{"compound": "K2CeMnO4", "space_group": "P2/m", "method": "r²SCAN+U", "net magnetization [Bohr magnetons per atom]": 0.0}
{"compound": "LaTi₂Ir₂", "space_group": "#139", "method": "r²SCAN", "net magnetization [Bohr magnetons per atom]": 0.0}
{"compound": "LaTiGe", "space_group": "#129", "method": "GGA-PBEsol", "volume [Å³ per atom]": 22}
{"compound": "Ho2O2Te", "space_group": "I4/mmm", "method": "r²SCAN", "enthalpy of formation [eV/atom]": -3.3}